rutile-phase TiO2 containing 2 Y in place of Ti and 1 vacant O site per 16 formula units, lowest arrangement found, stress-free, space group P1 by PBEsol (remark: not checked against measurements; the rutile cell is partly reconstructed; the rutile cell can't hold a distortion that may lower it) => lowest zone-centre optical mode frequency (47-atom cell, LO–TO splitting neglected) 49 cm^-1, highest long-wavelength optical phonon frequency (47-atom cell, no longitudinal-transverse splitting) 830 cm^-1
O(2×1)/Mo(110) with threefold-hollow adsorption at θ_O = 0.5, Si atom (in SiH3; bonded to 3 H, and to O of the surface) of reacted SiH4 (split into SiH3 (on O) and H (on Mo)), coverage 0.89 per nm² by r2SCAN ΔSCF on r2SCAN+rVV10 geometries (remark: its lab check passed, but had no case like this; other products may be lower) => binding energy of the Si 2p3/2 photoemission line (zero at the Fermi level, calibrated using one measured line) 101.36 eV
diamond cubic Si (Fd-3m), Ge on Si's site next to interstitial H, charge 0, spin 1/2, about C3v symmetry, nucleus: H with 1 Si at 1.58 Å and 1 Ge at 1.71 Å, part of the defect, 1.71 Å from the atom with the most spin by HSE06 (remark: this charge is never the stable one; probably depends on the cell's size) => ¹H principal hyperfine coupling constant (smallest in magnitude) -20.5 MHz, ¹H principal hyperfine coupling constant (intermediate in magnitude) -49.9 MHz, largest-magnitude principal value of the ¹H hyperfine tensor -49.9 MHz
bare W(110) surface, bis(tert-butylimido)bis(dimethylamido)molybdenum adsorbed on a full inhibitor layer of aniline (bound by aniline → C6H6N* + ½ H2; 2.0 per nm²), less one molecule per cell,, 1.48 nm² cell by transition-state theory on rev-vdW-DF2//r2SCAN+rVV10 (remark: not checked against measurements; with estimated vibrations) => activation energy for molecular desorption from the Arrhenius equation at 250 °C 2.14 eV, log10 of the rate coefficient for molecular desorption in s⁻¹ at 150 °C -1.9, log10 of the rate coefficient for molecular desorption in s⁻¹ at 250 °C 2.9, log10 of the rate coefficient for molecular desorption in s⁻¹ at 350 °C 6.2
O_i defect in amorphous In-Ga-Zn oxide, cation ratio In:Ga:Zn = 2:1:3, at a site where it rests at charge 0 as a peroxide ion, with O bonded to Zn at 1.95 Å, Zn at 2.13 Å, In at 2.24 Å, and O bonded to Zn at 2.02 Å, Ga at 2.16 Å, Zn at 2.47 Å, Fermi level at the conduction band minimum, against ½O2 by HISS (remark: a learned potential made the glass; not checked against measurements, and a related check on crystals missed; one site in one model; includes a lasting rearrangement of the glass) => defect formation energy E^f[X^q] for q = -2 -1.13 eV
gaseous HfF⁻, triplet, anion of: hafnium monofluoride by PBE0-D3(BJ)//ωB97X-D3(BJ) (remark: the singlet is spin-contaminated, so the true gap is probably about twice this; more diffuse functions might bind the anion more; the ion is at best metastable) => electronic energy of the singlet state with respect to the triplet state 0.11 eV
gaseous AlCl(NHtBu)⁺, singlet, rearranged, cation of: (tert-butylamido)chloroaluminium by ωB97X-D3(BJ) => q_Hirshfeld(Al) 0.76 e, q_Hirshfeld(Cl) -0.07 e
Hf2Si2O5N2 (amorphous), reaction Si-O + HF → Si-F + H-O of one molecule with one Si-O bond, at one 1.64 Å bond picked for a low transition state and for a low product, with the attacked Si bonded to 3 O and 1 N, and the leaving O to 1 Si and 2 Hf at angles of 90° and 138° to the bond, with the molecule beside it, before it reacts by r2SCAN+rVV10 (remark: a learned potential made the glass) => Si–O distance (attacked atom to leaving atom) 1.66 Å, Si(attacked)–F(molecule) distance 3.18 Å, distance between the attacking molecule's fluorine and the transferring hydrogen 1.00 Å, distance between the leaving-group oxygen and the transferring hydrogen 1.46 Å
reaction Rh(CH2CHCHCH2)(Cp)* + O* → Rh(Cp)* + CH2CHCHCH2O* on Rh(111) by r2SCAN+rVV10//rev-vdW-DF2 (remark: this method puts whole depositions too far uphill; the slab's lower magnetic state isn't used) => energy of reaction with all species adsorbed separately 0.07 eV
gas-phase dissociation Ga(NEt2)3⁻ → Ga(NEt2)2⁻ + NEt2 by ωB97M-V//ωB97X-D3(BJ) (remark: not checked against measurements) => fragmentation energy at 0 K 1.54 eV
reactant complex of the gas-phase ligand exchange Ru(MeCp)2 + AlH3 → RuH(MeCp) + AlH2(MeCp), singlet by PW6B95-D3(BJ)//ωB97X-D3(BJ) (remark: not checked against measurements) => 298 K enthalpy referenced to the isolated reactants -43.7 kJ/mol
gaseous Ni(CH2CHCH2)Cp, 10 Pa in 100 Pa of N2 by unimolecular rate theory on ωB97M-V//PBE0-D3(BJ) (remark: this method missed its lab check on main-group rates; the fastest channel needs a change of spin, so may be far slower) => log10 of the upper limit to the total single-step unimolecular decomposition rate in s⁻¹ at 100 °C -14.5, log10 of the upper limit to the total single-step unimolecular decomposition rate in s⁻¹ at 200 °C -7.3, log10 of the upper limit to the total single-step unimolecular decomposition rate in s⁻¹ at 300 °C -2.6, log10 of the upper limit to the total single-step unimolecular decomposition rate in s⁻¹ at 400 °C 0.7, T(k_tot,upper = 0.01 s⁻¹) for one-step unimolecular decomposition 315 °C
the aqueous cleavage of the Sn-O bond of Sn(OH)3-OSn(OH)2CH3 (a cluster model of a tin-oxo resist) by HF with H3O⁺, 3 further explicit waters, etchant at 1 mol/L, its parts already together, a path on which the metal first binds the new group by PBE0-D3(BJ)/SMD//B3LYP-D4 (remark: this method missed its lab check; the change with temperature is unreliable; the metal has fewer neighbors than in many solids, so may react far more easily than its film; the metal may hold too few waters; ωB97M-V's barriers on metals are below measured ones; forms with a further bridge, which can be much lower, were left out) => lg(k/s⁻¹) per bond from Eyring theory at 80 °C and c(preassociated etchant) = 1 mol/L 6.6
bare Ru(0001) surface, reaction CH3O3S* → CH3* + O3S* at a full inhibitor layer of methanesulfonic acid (bound by MeSO3H → CH3SO3* + ½ H2; 5.7 per nm²), 1.57 nm² cell by transition-state theory on r2SCAN+rVV10 (remark: this method missed its lab check on layers' densities and losses) => kB T² d ln k_fwd/dT at 250 °C 1.48 eV, log10 of the forward pre-exponential factor (in s⁻¹) at 250 °C 15.0, log10(kf/s⁻¹) at 250 °C 0.7, log10 of the gross forward rate per site in s⁻¹ at 250 °C, not corrected for the reverse reaction 0.7
gas-phase electron-impact dissociative ionization Sc(NH2) + e⁻ → Sc⁺ + NH2 + 2e⁻ by ωB97M-V//ωB97X-D3(BJ) (remark: not checked against measurements) => thermochemical onset at 0 K 10.05 eV
diamond-cubic germanium (Fd-3m, no. 227), substitutional copper, net spin 2 μB at charge -1 and 1 μB at charge -2 by HSE06 (remark: the spin is unsure; such barriers missed their lab check, and real ones can be far lower) => Marcus barrier for electron capture in charge state -1 0.70 eV, Eb (Marcus), hole capture, q = -2 0.43 eV
the gas-phase reaction Rh(hfac)(C2H4)2 → Rh(hfac)(C2H4) + C2H4, hfac: hexafluoroacetylacetonato by CCSD(T)//PBE0-D3(BJ) (remark: not checked against measurements) => bond dissociation enthalpy (BDE) at 298 K 188.1 kJ/mol
SiH2Cl2···Al(CH3)2Cl product complex formed by gas-phase ligand exchange between SiHCl3 and AlH(CH3)2, singlet by ωB97X-D3(BJ) => Al–Cl separation for the bond created by the reaction 2.15 Å, MBO of the Al–Cl bond that forms in the reaction 0.99
RuAl (Pm-3m), Ta on Ru's site at the antiphase boundary on (112), with a shift of 1/2[11-1], after sliding sideways from the ideal structure by RPBE on r2SCAN geometries (remark: not checked against measurements) => ΔE_seg (site adjacent to the fault plane, nearest position, negative = segregation favored) -0.924 eV
Al(CH3CH(CH2)CH3)Cl adsorbed on Al-terminated θ-CuAl2(001) by rev-vdW-DF2 => shortest bond from adsorbate Al to surface Al 2.61 Å, shortest interfacial Cl–Al bond, adsorbate Cl to surface Al 2.38 Å, intramolecular Al–C bond length of the adsorbed species 1.99 Å, longest C-C bond length in the adsorbate 1.54 Å, intramolecular Al–Cl bond length of the adsorbed species 2.34 Å
Hdmap adsorbed on Ni(111), Hdmap: 1-dimethylamino-2-propanol by rev-vdW-DF2 (remark: this method missed its lab check on binding energies) => free energy of adsorption with harmonic vibrational contributions at 200 °C and 10 Pa 0.26 eV, free energy of adsorption with harmonic vibrational contributions at 300 °C and 10 Pa 0.54 eV, free energy of adsorption with harmonic vibrational contributions at 400 °C and 10 Pa 0.81 eV
H + La system (two neutral atoms in free space), lowest electronic state found, head-on collision, by centre-of-mass energy by scalar-relativistic MP2 (remark: not checked against measurements) => minimum interatomic separation R_min in a collision at 1 eV 1.344 Å, minimum interatomic separation R_min in a collision at 3 eV 1.245 Å, minimum interatomic separation R_min in a collision at 10 eV 1.051 Å, minimum interatomic separation R_min in a collision at 30 eV 0.827 Å, minimum interatomic separation R_min in a collision at 100 eV 0.576 Å, minimum interatomic separation R_min in a collision at 300 eV 0.3734 Å
InAs (F-43m) with Si on 3.7% of the As sites (6.6×10²⁰ cm⁻³), periodic array of neutral dopants, at the undoped r2SCAN+rVV10 lattice, no spin-orbit coupling by r2SCAN (remark: not checked against measurements) => calculated undoped band-gap energy Eg0 0.128 eV
amorphous 1:1:4 indium-gallium-zinc oxide, Zn atom (bonded to 4 O; 3.59 Å from the defect) at an O vacancy holding one H (charge +1; as H on metal; the missing O was bonded to 4 Zn; nearest metals Zn at 2.1 Å, Zn at 2.3 Å, Zn at 2.4 Å, Zn at 2.6 Å and Zn at 3.3 Å) by r2SCAN (remark: not checked against measurements; a learned potential made the glass; includes a lasting rearrangement of the glass; without the cell's charged background, about 0.2 eV higher per unit of positive charge; with the core hole its sign may differ) => initial-state Zn 1s core-level shift (CLS) from the mean Zn binding energy in the defect-free film 0.33 eV, ΔEB(Zn 1s, initial state) with respect to the same site in the defect-free cell 0.41 eV